formula; symmetry; method; remark; mean electron mass [m_e]
LiIrAs2O6; R3; hybrid DFT (HSE06); doubtful: it relaxed to a cell whose proportions differ from the given one's by over 8%; 1.58
NaCaCoH6; F-43m, No. 216; DFT (LDA); -; 0.64
Cs4InF5; I4, No. 79; hybrid DFT (HSE06); -; 0.91
Mg4CdS5; I-4m2; hybrid DFT (HSE06); -; 0.27
AgAlSe2O8; C2/m, No. 12; TASK; -; 0.58
MgCaSe2; R3m, No. 160; mBJ; -; 0.32
MnHfF6; P-1; HISS; doubtful; 0.63
BaSrBr2I2; Imma, No. 74; DFT-PBEsol; -; 0.48